Compound; Space group; Case; Method; Remark; Result
TiPbAs2O8; C2/m, monoclinic; +3% biaxial strain in the (010) plane; SevenNet-l3i5 (machine-learned potential); -; "strain energy per atom 7.219 meV atom⁻¹; mean in-plane stress σ∥ (positive = tensile) 2.530 GPa"
AlAg2NaCl6; R3, rhombohedral; +0.8% biaxial strain in the (10-10) plane; PET-MAD-S 1.6 (machine-learned potential); -; "strain energy per atom 0.349 meV atom⁻¹; mean in-plane stress σ∥ (positive = tensile) 0.327 GPa"
NbVO5; P4/nmm, tetragonal; +1.5% uniaxial strain along [100]; PET-OMAD-S+D3(BJ) (machine-learned potential); -; "strain energy per atom 1.101 meV atom⁻¹; uniaxial stress (tension positive) 1.837 GPa"
Sn3Zn4SiP8; C2, monoclinic; +2.4% biaxial strain in the (001) plane; PET-MAD-S 1.6 (machine-learned potential); -; "strain energy per atom 11.45 meV atom⁻¹; mean in-plane stress σ∥ (positive = tensile) 3.426 GPa"
Ni7PdSi8; Cm, monoclinic; -1% biaxial strain in the (010) plane; GFN1-xTB (tight binding); doubtful: it relaxed to a cell whose proportions differ from the given one's by over 8%; "strain energy per atom 0.721 meV atom⁻¹; mean in-plane stress σ∥ (positive = tensile) -0.775 GPa"
V2MgO2F8; C2/m, monoclinic; +1% biaxial strain in the (001) plane; PET-OMAD-S+D3(BJ) (machine-learned potential); -; "strain energy per atom 0.650 meV atom⁻¹; mean in-plane stress σ∥ (positive = tensile) 0.724 GPa"
CsBrF6; R-3m, rhombohedral; -1.5% uniaxial strain along [0001]; DFT (PBEsol); -; "strain energy per atom 0.201 meV atom⁻¹; uniaxial stress (tension positive) -0.214 GPa"
Sn5S7; P-3m1, trigonal; +1.6% biaxial strain in the (0001) plane; rev-vdW-DF2; doubtful; strain energy per atom 3.021 meV atom⁻¹
Mn2B; I4/mcm, tetragonal; +3% biaxial strain in the (001) plane; MACE-MPA-0 (machine-learned potential); -; "strain energy per atom 19.35 meV atom⁻¹; mean in-plane stress σ∥ (positive = tensile) 11.15 GPa"
Ga2Fe5Si; I4/mmm, tetragonal; -0.75% biaxial strain in the (001) plane; DFT (PBEsol); -; "strain energy per atom 1.407 meV atom⁻¹; mean in-plane stress σ∥ (positive = tensile) -2.658 GPa"
Sb2O3; Pccn, orthorhombic; -0.75% uniaxial strain along [001]; PET-MAD-S 1.6 (machine-learned potential); -; "strain energy per atom 0.286 meV atom⁻¹; uniaxial stress (tension positive) -0.711 GPa"
Cd2Ge3O8; C2/m, monoclinic; +2.4% uniaxial strain along [100], other dimensions held; CHGNet 0.3.0 (machine-learned potential); -; "strain energy per atom 3.663 meV atom⁻¹; uniaxial stress (tension positive) 4.003 GPa"
Bi2Sr3Se6; R-3m, rhombohedral; +2.4% uniaxial strain along [1-100]; MACE-MPA-0+D3(BJ) (machine-learned potential); -; "strain energy per atom 3.014 meV atom⁻¹; uniaxial stress (tension positive) 1.395 GPa"
NiAs-type BaO; -; -2.4% biaxial strain in the (11-20) plane, other dimensions held; r²SCAN+rVV10; -; "strain energy per atom 15.20 meV atom⁻¹; mean in-plane stress σ∥ (positive = tensile) -4.912 GPa"
CuPdRh6; C2/m, monoclinic; +1.5% biaxial strain in the (001) plane, other dimensions held; PET-OMat-S (machine-learned potential); -; "strain energy per atom 9.448 meV atom⁻¹; mean in-plane stress σ∥ (positive = tensile) 6.968 GPa"
Zn4CdS2Se3; Imm2, orthorhombic; -2% biaxial strain in the (100) plane; Stillinger-Weber (force field); -; "strain energy per atom 7.082 meV atom⁻¹; mean in-plane stress σ∥ (positive = tensile) -2.550 GPa"
NbMoAs3; C2/m, monoclinic; -2.4% biaxial strain in the (100) plane, other dimensions held; PET-OMAD-S (machine-learned potential); -; "strain energy per atom 17.10 meV atom⁻¹; mean in-plane stress σ∥ (positive = tensile) -6.899 GPa"
ScNiCr2O6; R3; -1.2% uniaxial strain along [11-20]; MACE-MPA-0 (machine-learned potential); -; "strain energy per atom 1.049 meV atom⁻¹; uniaxial stress (tension positive) -2.651 GPa"
CaZnO2; Pmmn; +2.4% biaxial strain in the (001) plane; PET-OMAD-S (machine-learned potential); -; "strain energy per atom 10.80 meV atom⁻¹; mean in-plane stress σ∥ (positive = tensile) 6.107 GPa"
Ge2Sn4Se5Te; P3m1, trigonal; +3% shear strain between [1-100] and [11-20]; DFT (PBEsol); -; "strain energy per atom 2.432 meV atom⁻¹; stress in shear 0.984 GPa"
C54 TiGe2; Fddd, orthorhombic; +3% uniaxial strain along [010]; PET-MAD-S 1.6 (machine-learned potential); -; "strain energy per atom 6.950 meV atom⁻¹; uniaxial stress (tension positive) 4.490 GPa"
WAs; Pnma, orthorhombic; +3% biaxial strain in the (001) plane, other dimensions held; CHGNet 0.3.0 (machine-learned potential); -; "strain energy per atom 21.91 meV atom⁻¹; mean in-plane stress σ∥ (positive = tensile) 6.487 GPa"
CuAg; R-3m, rhombohedral; -0.75% uniaxial strain along [0001]; MACE-MPA-0 (machine-learned potential); -; "strain energy per atom 0.351 meV atom⁻¹; uniaxial stress (tension positive) -0.978 GPa"
ilmenite TiNiO3; R-3, rhombohedral; +2% uniaxial strain along [0001]; MACE-MPA-0 (machine-learned potential); -; "strain energy per atom 2.835 meV atom⁻¹; uniaxial stress (tension positive) 4.418 GPa"
GaMnGe; P4/nmm, tetragonal; +3.6% biaxial strain in the (001) plane; rSCAN; doubtful; "strain energy per atom 1.942 meV atom⁻¹; mean in-plane stress σ∥ (positive = tensile) 1.586 GPa"
NbAlLu2O7; Cm, monoclinic; -0.8% biaxial strain in the (001) plane; vdW-DF-cx; -; "strain energy per atom 1.178 meV atom⁻¹; mean in-plane stress σ∥ (positive = tensile) -1.638 GPa"
Ni5Ti; Cmmm, orthorhombic; +1.5% biaxial strain in the (001) plane; SevenNet-l3i5 (machine-learned potential); -; "strain energy per atom 2.748 meV atom⁻¹; mean in-plane stress σ∥ (positive = tensile) 2.494 GPa"
In2GaTeSe2; Cm; -2% uniaxial strain along [100]; rev-vdW-DF2; -; "strain energy per atom 2.079 meV atom⁻¹; uniaxial stress (tension positive) -1.072 GPa"
YSc3N2; P6_3/mmc, hexagonal; +2.4% biaxial strain in the (0001) plane, other dimensions held; PET-MAD-S 1.6 (machine-learned potential); -; "strain energy per atom 14.51 meV atom⁻¹; mean in-plane stress σ∥ (positive = tensile) 5.550 GPa"
Ni2AgCu5; C2/m; -1% biaxial strain in the (010) plane; DFT (PBEsol); doubtful; strain energy per atom 2.001 meV atom⁻¹
VTiZrN3; P3m1, trigonal; -4.5% biaxial strain in the (11-20) plane, other dimensions held; PET-OMat-S (machine-learned potential); -; "strain energy per atom 85.24 meV atom⁻¹; mean in-plane stress σ∥ (positive = tensile) -33.56 GPa"
In2TeSe; Fmmm; -2.25% biaxial strain in the (010) plane, other dimensions held; DFT (PBEsol); -; "strain energy per atom 7.648 meV atom⁻¹; mean in-plane stress σ∥ (positive = tensile) -1.829 GPa"